Calculated properties

compound & symmetry & case & method & result \\
\hline
Be2NiMn & Fm-3m, No. 225 & double counting: fixed, kelvin: 600 & PBEsol+DMFT at 600 K with a fixed double counting, paramagnetic & energy gap from paramagnetic DMFT 0.0 eV; m*/m_DFT from DMFT 4.6; Sommerfeld coefficient γ per formula unit from DMFT 85.7 mJ/(mol K²); maximum persistent local magnetic moment along one axis in the paramagnetic state (DMFT) 2.4 μ_B; maximum DMFT instantaneous local moment √⟨m_z²⟩ 2.77 μ_B \\
HfB6 & Pm-3m, No. 221 & - & r2SCAN & total magnetic moment per atom 0.00 Bohr magnetons per atom \\
ilmenite NiTiO3 & R-3 & - & HSE06 & calculated direct band gap 4.21 eV \\
Li2BeGeO4 & I-42m & - & r2SCAN & total magnetic moment per atom 0.00 Bohr magnetons per atom \\
Zr3La4O12 & P-1, No. 2 & - & PBE & formation energy from the elements -3.45 eV/atom \\
NaCsSiF6 & F-43m, No. 216 & - & r2SCAN+rVV10 & volume per atom 15.9 A^3/atom \\
FeMnF4 & P2/m, No. 10 & - & r2SCAN+U & volume per atom 12.8 A^3/atom \\
Tc2RbCsCl6 & Fm-3m, No. 225 & - & HSE06 & calculated direct band gap 3.20 eV; ρ 3.55 g/cm³ \\
AuCl & I41/amd, No. 141 & - & HSE06 & calculated bandgap energy 2.32 eV \\
CsAgCrO4 & P1 & - & r2SCAN & volume per atom 19.6 A^3/atom \\
Na2Cr2O7 & C2/m & - & r2SCAN & bulk modulus B0 33 GPa \\
Fe4Li2O7 & C2, No. 5 & - & r2SCAN+U & maximum on-site magnetic moment 3.66 μ_B; volume magnetization μ0M 0.00 T; energy of the lowest non-ferromagnetic order relative to the ferromagnetic state -304 meV per magnetic atom \\